Calculated properties

With DFT-r2SCAN, we obtain for a Cd-for-Zn substitution (Cd_Zn) in FeZnO₃ (R3̄) (1 in 8) (remark: doubtful: the cells may differ in a second way, such as a distortion that only some of them made, so their differences needn't come from the stated change) a mean dopant-site bond length (CN = 3) of 2.178 Å.